DFT results

We ran PET-OMat-S (machine-learned potential) on Ag2PbS2Te [Imm2] and found that its mean atomic volume is 29 Å^3/atom.

When Ag4Nb [I4/m] is calculated with optB88-vdW, the DOS near EF (about ±0.4 eV) is 0.832 states/eV per atom.

When CMoTi2 [C2/m] (on the lattice of Ti2NbC) is calculated with DFT-PBEsol, the DOS near EF (about ±0.2 eV) is 0.964 states/eV per atom, the ⟨vF⟩ is 2.856 10⁵ m/s, the intraband plasma frequency ωp (isotropic average) is 4.418 eV and the (ρλ)_avg over directions is 8.185 10⁻¹⁶ Ω m².

We ran DFT-PBEsol on CaCuYZn [F-43m] and found that its room-temperature resistivity is 23 uOhm cm.

When tin dibromide (SnBr2) [C2/m] (at 2 GPa) is calculated with rVV10, the lowest q = 0 optical phonon frequency ν_opt (minus sign if imaginary) is 34.50 cm⁻¹.

We ran AM05 on CsNO2 [Imm2] (remark: doubtful: the cell is unstable against strain in DFT) and found that its VRH shear modulus G is 4.15 GPa, its aggregate Young's modulus Y (VRH) is 11.56 GPa, its Poisson's ratio νH in the Hill approximation is 0.394, its polycrystalline longitudinal elastic wave velocity vl is 2.794 km s⁻¹, its polycrystalline transverse sound velocity is 1.167 km s⁻¹ and its θD from elastic constants is 135.5 K.

When ordered PbSi1.5Ge2.5 [R3m] is calculated with DFT-HSE06, the DOS near EF (about ±0.2 eV) is 0.074 states/eV per atom.

When Cd2HgZnS4 [Amm2] is calculated with Stillinger-Weber (force field), the VRH shear modulus G is 32.84 GPa, the aggregate Young's modulus Y (VRH) is 84.50 GPa, the Poisson's ratio νH in the Hill approximation is 0.286, the polycrystalline longitudinal elastic wave velocity vl is 4.490 km s⁻¹, the polycrystalline transverse sound velocity is 2.456 km s⁻¹ and the θD from elastic constants is 284.3 K.

When Cd2S3SeZn2 [Pm] is calculated with PET-OMat-S (machine-learned potential), the formation enthalpy is -0.7 eV atom⁻¹.

When Ti2Y [R-3m] is calculated with DFT-PBEsol (remark: without LO-TO splitting), the highest-frequency Γ mode without LO–TO splitting is 262 cm⁻¹.

We ran DFT-HSE06 on GaScSr [P4/nmm] (on the lattice of SrScSn) and found that its computed VBM–CBM gap is 0.0 eV.

We ran DFT-r2SCAN on Cs3FH2 [Immm] (-0.75% biaxial strain in the (001) plane) and found that its lowest q = 0 optical phonon frequency ν_opt (minus sign if imaginary) is 38.77 cm⁻¹, its average ε∞ is 2.698 and its n∞ (orientational average) is 1.642.

When PdSe3Te2 [Pm] is calculated with DFT-PBEsol (remark: doubtful: the cell and its end members may not have kept one structure), the energy relative to the composition-weighted average of PdTe5 and PdSe5 in their P2/m forms is -27.36 meV atom⁻¹.

When Au5Y [P6/mmm] is calculated with DFT-r2SCAN, the DOS near EF (about ±0.2 eV) is 0.396 states/eV per atom, the intraband plasma frequency ωp (isotropic average) is 5.464 eV, the intraband plasma energy for polarisation parallel to the basal plane is 4.191 eV, the ħω_p,c is 7.377 eV, the (ρλ)_avg over directions is 14.51 10⁻¹⁶ Ω m² and the in-plane ρλ product is 22.34 10⁻¹⁶ Ω m².

We ran DFT-PBEsol on InPtZn2 [I-4m2] and found that its in-plane ρλ product is 13.23 10⁻¹⁶ Ω m² and its ρλ along the c-axis is 21.66 10⁻¹⁶ Ω m².

We ran DFT-HSE06 on N2ScZr [P4/mmm] (-0.5% uniaxial strain along [110]) and found that its computed VBM–CBM gap is 0.0 eV.

When ZrSe5 [Cmcm] is calculated with PET-OMAD-S+D3(BJ) (machine-learned potential), the lowest q = 0 optical phonon frequency ν_opt (minus sign if imaginary) is 22.67 cm⁻¹.

When ordered Ta0.5Nb2.5Fe [I4/mmm] is calculated with PET-OMat-S (machine-learned potential) (remark: without LO-TO splitting), the highest-frequency Γ mode without LO–TO splitting is 227 cm⁻¹.

We ran r²SCAN+D3(BJ)-ATM on cubic perovskite caesium magnesium chloride and found that its average ε∞ is 2.877, its n∞ (orientational average) is 1.696 and its birefringence (ne − no) is 0.000.

We ran DFT-HSE06 on In2NiPd [Fm-3m] and found that its formation enthalpy is -0.4 eV atom⁻¹.

We ran DFT-PBEsol on BeS4Zn3 [P-43m] (+1.6% uniaxial strain along [001], other dimensions held) (remark: without LO-TO splitting) and found that its highest-frequency Γ mode without LO–TO splitting is 494 cm⁻¹.

When L10 iron platinum [P4/mmm] (at 3 GPa) is calculated with DFT-PBEsol, the lowest q = 0 optical phonon frequency ν_opt (minus sign if imaginary) is 172.4 cm⁻¹.

When Li5PS [P4/mmm] (+1.6% uniaxial strain along [001], other dimensions held) is calculated with DFT-r2SCAN, the computed VBM–CBM gap is 1.8 eV.

When Cu4SnTe4 [I-42m] is calculated with PET-OMAD-S (machine-learned potential), the lowest q = 0 optical phonon frequency ν_opt (minus sign if imaginary) is 39.93 cm⁻¹.